DFT results

PBEsol predicts that Co₃Ag₃Cu [R3m, #160] has a formation energy per atom of 0.30 eV per atom. r²SCAN+D3(BJ) predicts that MgBeSn₂As₄ [I4̄, #82] has an atomic volume of 24.4 Å3/atom. HSE06 predicts that a neutral hafnium-on-aluminum antisite defect in Hf₃PdNiAuAl₃ [P3, #143] (27-atom cell, chemical potentials of the pure elements) (remark: doubtful: it includes the strain energy of another functional's geometry) has an E_f of 1.72 eV. r²SCAN-L gives Sb substituting for W in WP2 [C2/m] (1 in 12) a near-Fermi-level density of states (DOS, window half-width ≈ 0.4 eV) of 0.346 states/eV per atom. r2SCAN predicts that Ga substituting for Al in Ti5Al2C3 [R-3m] (1 in 8) has a unit-cell edge length a of 3.065 Å, a lattice parameter c of 48.39 Å, a mean distance between the dopant and its 12 nearest neighbours of 2.969 Å and a volume change per atom of -0.188 %. MN12-SX gives a neutral yttrium vacancy defect (next to 2 Se and 4 Si) in Y₂SiSe [P4/mmm, #123] (32 atoms/cell) a near-Fermi-level density of states (DOS, window half-width ≈ 0.4 eV) of 0.268 states/eV per atom. r²SCAN+rVV10 predicts that a sheet of PbGeI₄ [C2/m, #12] (4L) has an electron affinity (EA) of 3.82 eV. r2SCAN gives germanium substituting for gallium in Sc₂AgGa [P4/mmm, #123] (substituted fraction x = 1/8) a near-Fermi-level density of states (DOS, window half-width ≈ 0.4 eV) of 0.664 states/eV per atom. HISS gives Zr₃TaN₂ (010) [Cmcm, #63] (11.0 Å thick layer) a work function φ of 3.68 eV. GFN1-xTB (tight binding) predicts that SnGe4Si9 [R3m] has a near-Fermi-level density of states (DOS, window half-width ≈ 0.4 eV) of 0.117 states/eV per atom. PBEsol gives TaWMo₂ (010) [Imm2, #44] (4.5 Å thick layer) a near-Fermi-level density of states (DOS, window half-width ≈ 0.2 eV) of 1.341 states/eV per atom. DD-RSH-CAM predicts that CdAs2 [I4122] has a calculated largest energy gap near the Fermi level of 0.928 eV and a calculated energy of the lowest unoccupied state relative to the highest occupied state of 0.928 eV. Experimentally, it has a band gap of 1.0 eV (tetragonal).